DFT results

* Ge2TeSe4S2 (C2), -3% uniaxial strain along [010]: rVV10 (remark: without LO-TO splitting) highest optical phonon frequency at Γ 293 cm⁻¹
* TiV3 (Fm-3m): PET-MAD-S 1.6 (machine-learned potential) (remark: without LO-TO splitting) highest optical phonon frequency at Γ 252 cm⁻¹
* Cd2MgHg2ZnS6 (Cm), (001) biaxial strain, ε = -3%: r2SCAN meta-GGA (remark: without LO-TO splitting) highest optical phonon frequency at Γ 377 cm⁻¹
* Y2TeH4 (R-3m): vdW-DF-cx (remark: without LO-TO splitting) highest optical phonon frequency at Γ 1165 cm⁻¹
* SrCuAgGeSSe3 (P1): MACE-MPA-0 (machine-learned potential) (remark: without LO-TO splitting) highest optical phonon frequency at Γ 323 cm⁻¹
* CeFeGe3 (I4mm): CHGNet 0.3.0 (machine-learned potential) (remark: without LO-TO splitting) highest optical phonon frequency at Γ 248 cm⁻¹
* RbBaF3 (R3c): PET-MAD-S 1.6 (machine-learned potential) (remark: without LO-TO splitting) highest optical phonon frequency at Γ 355 cm⁻¹
* Al6N3PAs2 (P31m): r2SCAN meta-GGA (remark: without LO-TO splitting) highest optical phonon frequency at Γ 661 cm⁻¹
* Ga3NP2 (P63mc): DFT (PBEsol) (remark: without LO-TO splitting) highest optical phonon frequency at Γ 587 cm⁻¹
* Cs2Rb2K3NaS4 (Fmm2): DFT (PBEsol) (remark: without LO-TO splitting) highest optical phonon frequency at Γ 192 cm⁻¹
* Ca2Rh3Li (R-3m): HSE06 hybrid DFT (remark: without LO-TO splitting) highest optical phonon frequency at Γ 410 cm⁻¹
* RbK3Na2As2 (P3m1), under uniaxial strain of -3% in the [11-20] direction: r2SCAN meta-GGA (remark: without LO-TO splitting) highest optical phonon frequency at Γ 178 cm⁻¹
* Hf2WAl3 (R-3m): DFT (PBEsol) (remark: without LO-TO splitting) highest optical phonon frequency at Γ 493 cm⁻¹
* Zr5MoN6 (P-3m1): PET-OMAD-S (machine-learned potential) (remark: without LO-TO splitting) highest optical phonon frequency at Γ 552 cm⁻¹
* IrAl5 (Pmmm): DFT (PBEsol) (remark: without LO-TO splitting) highest optical phonon frequency at Γ 402 cm⁻¹
* WMoPt4 (P4/mmm), under uniaxial strain of +0.8% in the [001] direction: r2SCAN meta-GGA (remark: without LO-TO splitting) highest optical phonon frequency at Γ 230 cm⁻¹